Calculated properties

gas-phase reaction AlMeCl2(OMe2) → AlMeCl2 + Me2O | ωB97M-V//PBE0-D3(BJ) (remark: this method missed its lab check) | Δ_rG (500 K, 1 bar): 33 kJ/mol | Δ_rG (700 K, 1 bar): 0.0 kJ/mol
the gas-phase reaction TiCl3(NHEt) → TiCl3(NH2) + C2H4 | ωB97M-V//PBE0-D3(BJ) (remark: not checked against measurements) | Δ_rG (500 K, 1 bar): 0.0 kJ/mol | Δ_rG (700 K, 1 bar): -34 kJ/mol
gas-phase reaction ZrI4 + NH3 → ZrI3(NH2) + HI | ωB97M-V//PBE0-D3(BJ) (remark: not checked against measurements) | Δ_rG (500 K, 1 bar): 40 kJ/mol | Δ_rG (700 K, 1 bar): 31 kJ/mol